Computed values

Sc2IrCo in I41/amd
functional: PET-OMat-S (machine-learned potential)
G_VRH: 64.98 GPa
E_VRH: 168.2 GPa
largest normal-mode wavenumber at the simulation cell's Brillouin-zone center: 334.9 cm⁻¹
energy difference ΔE with respect to the P4/mmm arrangement having 67% dissimilar-atom pairs: 3.653 meV atom⁻¹
VRH Poisson's ratio: 0.294
isotropic aggregate VP: 5.039 km/s

Hf4CrCN4 in I4mm
functional: SevenNet-l3i5 (machine-learned potential)
G_VRH: 115.3 GPa
E_VRH: 301.1 GPa
elastic stiffness coefficient c11: 396.4 GPa
elastic stiffness coefficient c12: 198.6 GPa
elastic stiffness coefficient c13: 162.4 GPa
elastic stiffness coefficient c33: 489.9 GPa